single CuInP₂S₆-type layer of CuInP₂S₆, in a form that is antipolar, with alternate rows of cells reversed, on the polar form's lattice by DFT (r2SCAN) (remark: not checked against measurements) => energy relative to the polar form -47.7 meV per 10-atom cell
clean NiAl(110) surface, Al atom (bonded to 2 C and Cl, and to Ni of the surface) of intact adsorbed AlMe2Cl, areal coverage of 1.08 per square nanometer by r2SCAN on r2SCAN+rVV10 geometries => Bader charge of Al (ground state) 2.17 e, Bader charge of Al (with the core hole, counting its charge) 1.65 e, adsorbate's gain of Bader electrons with the core hole (which overstates the charge transfer) 1.11
amorphous In-Ga-Zn oxide (In:Ga:Zn = 2:1:1), Ga atom (with a share of the trapped electrons; neighbours O at 1.85, 1.87 and 1.90 Å; nearest metal In at 2.80 Å; 1.52 Å from the defect) at an O vacancy holding one H (charge -1; as H on metal; the missing O was bonded to 2 In and 1 Ga; nearest metals Ga at 1.5 Å, In at 1.7 Å, In at 2.3 Å, Ga at 3.8 Å and In at 3.9 Å) by LAK on r2SCAN geometries (remark: such values missed their lab check; a learned potential made the glass; metals trap two of the electrons, and in HSE06 such forms are almost never as stable as charge +1) => quadrupole coupling C_Q of ⁷¹Ga -8.9 MHz, field-gradient asymmetry η 0.53
bare ruthenium(0001), reaction Hf(OtBu)4 → Hf(OtBu)3* + OtBu* (Hf(OtBu)4 = tetrakis(tert-butoxo)hafnium) at a full inhibitor layer of acetic acid (bound by AcOH → C2H3O2* + ½ H2; 7.6 per nm²), 1.57 nm² periodic slab, gas held at 10 Pa by transition-state theory on r2SCAN+rVV10 (remark: not checked against measurements; a surface atom is drawn up, over an unknown barrier; from a constrained structure, not a true saddle; the inhibitors move aside, over an unknown barrier; with estimated vibrations) => log10 of the prefactor of the reaction from the adsorbed state in s⁻¹ (250 °C) 11.8, log10 of the rate constant of the reaction from the adsorbed state in s⁻¹ (250 °C) -58.1
Si-H oxidation in Si(GeH₃)(SiH₃)₂-H (SiGe model cluster) by CH3COOOH(aq), one-step oxidation, [etchant] = 1 M, 3 extra explicit H2O by LC-ωPBE-D3(BJ)/SMD//B3LYP-D4 (remark: this method missed its lab check; B3LYP-D4 and ωB97M-V disagree, so the saddle may be misplaced) => Gibbs energy barrier at 25 °C (largest rise from the reactants or any minimum reached first) 163.0 kJ/mol, log10 of the Eyring rate per bond in s⁻¹ (25 °C, 1 mol/L of etchant) -15.8
α-cristobalite SiO2(101) with 4.9 Si-H per nm², etch step (*O)3SiH + HF(g) + H2O(g) → (*O)3SiF + H2(g) + H2O(g) (HF replacing H, with H2O as the proton's relay), 1.63 nm² cell by r2SCAN+rVV10 (remark: not checked against measurements) => co-adsorption energy of both molecules before reaction (negative if bound) -0.84 eV, reaction energy (from the separated reactants to the separated products) -1.50 eV, reaction energy (from the separated reactants to the adsorbed products, before desorption) -1.73 eV, desorption energy of both gaseous products 0.23 eV
amorphous InGaZnO4 (cooled at 270 K/ps), O atom (bonded to 1 In, 1 Ga and 1 Zn at 1.85 to 2.07 Å), defect-free, quenched sample 5 by r2SCAN with semicore states (remark: such values missed their lab check; a learned potential made the glass) => quadrupole coupling C_Q of ¹⁷O 4.44 MHz
Si₂CN₄ in Aea2, N-site Cl, Wyckoff 8b site, 1-fold coordinated by C, mean neighbour distance 1.21 Å by hybrid DFT (HSE06) (remark: the host's gap may be too narrow) => transition level above valence band (+2/0) 0.46 eV, transition level below conduction band (+2/0) 5.35 eV
clean MgO(100) surface, ligand transfer O* + Hacac → O-H* + acac*, which hands acac to a top Mg atom (originally bonded to 5 O), 1.41 nm^2 surface supercell by r2SCAN+rVV10 => length of the new O-Mg bond in the product 2.11 Å, length of the new H-O bond in the product 0.99 Å
H₂O adsorption complex on an isolated two-dimensional WS₂ single layer, intact molecule, surface coverage 0.72 nm^-2 by rev-vdW-DF2//r2SCAN+rVV10 (remark: not checked against measurements) => adsorption energy (negative if bound) -0.13 eV
surface reaction RhH* → Rh* + H* on the Si-terminated MnP-type RhSi(011) surface (axes b < a < c) by RPBE//rev-vdW-DF2 => activation barrier from the adsorbed reactant 0.56 eV
Ruddlesden-Popper Sr3Ti2O7 with 2 La for Sr and 2 Na for Sr in 2 formula units, lowest arrangement found, stress-free, space group Cc, the ideal Ruddlesden-Popper cell's axes a ≤ b by PBEsol on r2SCAN+rVV10 geometries (remark: not checked against measurements) => mean Born effective charge of O along a -2.92 e, mean Born effective charge of O along b -2.92 e, mean Born effective charge of O along c -2.51 e
a-InGaZnO (In:Ga:Zn = 10:1:1), O atom (bonded to 2 In, 1 Ga and 1 Zn; 3.63 Å from the defect) at an O vacancy holding two H (charge +2; as one H on metal and a hydroxyl; the missing O was bonded to 2 In, 1 Ga and 1 Zn; nearest metals In at 2.1 Å, Zn at 2.2 Å, In at 2.2 Å, Ga at 2.4 Å and Ga at 3.7 Å) by LAK on r2SCAN geometries (remark: such values missed their lab check; a learned potential made the glass) => quadrupole coupling C_Q of ¹⁷O 2.69 MHz
amorphous Si3N4 with 4.3 NH2 and 4.3 NH per nm², H2O adsorbed on a full inhibitor layer of CF3COOH (bound by CF3COOH + NH2* → C2O2F3* + NH3; 3.4 per nm²), 1.16 nm² cell by transition-state theory on rev-vdW-DF2//r2SCAN+rVV10 (remark: r2SCAN+rVV10 missed its lab check on layers' densities and losses; one patch of a glass that a learned potential made; the slab has a lower form) => Arrhenius activation energy of molecular desorption (250 °C) 0.46 eV, log10 of the rate constant of molecular desorption in s⁻¹ (150 °C) 9.7, log10 of the rate constant of molecular desorption in s⁻¹ (250 °C) 10.8, log10 of the rate constant of molecular desorption in s⁻¹ (350 °C) 11.5, log10 of the rate constant of molecular desorption in s⁻¹ (450 °C) 12.0
the gas-phase ion-pair formation e⁻ + POF3 → POF2⁺ + F⁻ + e⁻ by ωB97M-V//ωB97X-D3(BJ) (remark: not checked against measurements) => thermochemical threshold energy at 0 K 12.71 eV
gas-phase reaction La(OMe)3 → LaH(OMe)2 + HCHO by PBE0-D3(BJ) (remark: not checked against measurements) => reaction enthalpy at 298 K 275.1 kJ/mol, reaction entropy at 298 K and 1 bar 152 J/(mol K)
strontium nickel boride SrNi₁₂B₆ in R-3m, r2SCAN lattice parameters and atomic positions by DFT (r2SCAN) => mean Fermi velocity 3.07 ×10⁵ m/s
adsorbed Si₂ on the Si-terminated (011) facet of IrSi (axes chosen so that b < a < c) by optB88-vdW//rev-vdW-DF2 (remark: the same calculation in rev-vdW-DF2 missed its lab check) => formation energy (against SiH4(g) and H2(g)) -0.92 eV
GaN in the flat-layer P6_3/mmc-type hexagonal structure (planarity imposed), 8.33% of cation sites occupied by Lu, in-plane lattice fixed to that of wurtzite (0001) at -2% biaxial strain, one Ga₄₄Lu₄N₄₈ special quasirandom structure by DFT-PBEsol (remark: the same calculation in HSE06 missed its lab check) => computed band gap (counting any defect levels) 1.61 eV
gaseous WOCl, name: chlorooxotungsten by ωB97M-V without VV10//ωB97X-D3(BJ) (remark: not checked against measurements) => mean static electronic polarizability 8.92 Å³
electron-impact ion-pair formation from gas-phase LaCl₃(PH₃) producing LaCl₃⁻ and PH₃⁺ by ωB97M-V//ωB97X-D3(BJ) (remark: not checked against measurements) => thermochemical threshold energy at 0 K 9.12 eV
gas-phase reaction Rh(allyl)(CO)2 → Rh(allyl)(CO) + CO by ωB97M-V//PBE0-D3(BJ) (remark: not checked against measurements) => bond dissociation enthalpy at 298 K 176.1 kJ/mol, Gibbs energy of reaction at 298 K and 1 bar 129 kJ/mol, Gibbs energy of reaction at 500 K and 1 bar 97 kJ/mol, Gibbs energy of reaction at 700 K and 1 bar 65 kJ/mol
aqueous conversion of [Ba(HO2)(OH)(H2O)6] (distorted dodecahedral, singlet, ligand bound by 1 O, protonated at O) to [Ba(HO2)(OH)(H2O)3] (trigonal prismatic, singlet, ligand bound by 1 O and 1 OH, protonated at coordinated O), balanced by liquid water; ligand, in any protonation state: peroxide by ωB97M-V/SMD//B3LYP-D4 with no outer waters (remark: not checked against measurements) => standard Gibbs energy change at 25 °C 2.1 kJ/mol
gas-phase dissociation SiMe2Et → SiMe2 + C2H5 by ωB97M-V//ωB97X-D3(BJ) (remark: not checked against measurements) => bond dissociation energy at 0 K 2.38 eV
freestanding polar orthorhombic (Pmn2_1) HfO₂ (011) slab with 2 cation layers, orientation given for a 3.4 × 5.1 × 3.8 Å bulk cell, uncapped, face labels follow the film's initial, as-cut polarization by r2SCAN+rVV10 (remark: not checked against measurements; the film left that phase as it relaxed, and what it became depends on the search; the k-mesh can miss a band edge) => ionisation energy (polarization's positive face) 6.78 eV, ionisation energy (polarization's negative face) 6.78 eV, electron affinity (polarization's positive face) 2.31 eV, electron affinity (polarization's negative face) 2.31 eV, computed band gap (counting any surface states) 4.47 eV
gas-phase negative ion formation via e⁻ + C₂HF₅ → CF₃CHF + F⁻, parent molecule: pentafluoroethane by ωB97M-V//ωB97X-D3(BJ) (remark: not checked against measurements) => thermochemical threshold energy at 0 K 1.71 eV
gaseous Hf(NH2)3⁻, singlet, anion of: triamidohafnium by ωB97X-D3(BJ) => Hirshfeld charge on the Hf atom 0.01 e, least positive Hirshfeld charge on one amido ligand -0.35 e, most positive Hirshfeld charge on one amido ligand -0.31 e
gas-phase reaction TiCl3(NHEt) → TiCl3 + NHEt by ωB97M-V//PBE0-D3(BJ) (remark: not checked against measurements; unsure, as CCSD(T) disagrees) => bond dissociation enthalpy at 298 K 298.0 kJ/mol, Gibbs energy of reaction at 298 K and 1 bar 247 kJ/mol, Gibbs energy of reaction at 500 K and 1 bar 211 kJ/mol, Gibbs energy of reaction at 700 K and 1 bar 175 kJ/mol
In₂O₃ with an amorphous structure, O atom (of a hydroxyl; neighbours In at 2.20 Å (which has 4 O), In at 2.50 Å (6 O), In at 2.52 Å (6 O); H at 0.993 Å; 0.99 Å from the defect) at interstitial H (charge -1; as a hydroxyl; nearest metals In at 2.3 Å, In at 2.6 Å, In at 2.7 Å, In at 2.8 Å and In at 3.0 Å) by r2SCAN ΔSCF (remark: a learned potential made the glass; it may ionize in a larger cell; metals trap two of the electrons, and in HSE06 such forms are almost never as stable as charge +1; includes a lasting rearrangement of the glass; without the cell's charged background, about 0.2 eV higher per unit of positive charge) => core-level O 1s binding-energy shift (relative to its element's mean in the defect-free film) 0.92 eV
free pair of neutral zinc and bismuth atoms, for the lowest state found, signed by the polarity of the bismuth end by scalar-relativistic r2SCAN => dipole moment (0.8 Å apart) -3.25 D, dipole moment (0.9 Å apart) -0.74 D, dipole moment (1 Å apart) -0.38 D, dipole moment (1.1 Å apart) -0.13 D, dipole moment (1.2 Å apart) 0.46 D, dipole moment (1.3 Å apart) 0.17 D
6.25 cat.% Sr-doped tetragonal (P42/nmc) ZrO₂ with charge-compensating vacancies on 3.12% of the oxygen sites and the dopants filling consecutive cation planes perpendicular to the c axis of the polar phase, Zr₃₀Sr₂O₆₂ periodic cell, no epitaxial constraint, relaxed lattice by r2SCAN+rVV10 (remark: the tetragonal cell is distorted, and is tetragonal only on average) => mean Born effective charge of Sr 2.60 e, mean Born effective charge of Zr 5.40 e, mean Born effective charge of O -2.70 e
a Si dangling bond (backed by two Si and one O) near the interface of HfO2/SiO2 on Si(001), 0.6 Å into the Si from interface 1, the upper (001) face of Si against SiO2, total charge 0, reaction: Si-H + NH3 → Si-NH2 + H2 by HSE06 + transition-state theory with a kT/h prefactor (remark: one path at one site in one model; not checked against measurements) => log10 of the zero-point-corrected forward rate per second (at 125 °C) -4.1, log10 of the zero-point-corrected forward rate per second (at 400 °C) 3.1, log10 of the zero-point-corrected reverse rate per second (at 125 °C) -6.1, log10 of the zero-point-corrected reverse rate per second (at 400 °C) 1.9